DFT results

Compound  Space group  Theory  Average volume per atom [A^3/atom]
LiSr₆Ca₄Cr₆O₂₆  #147  r2SCAN  14.3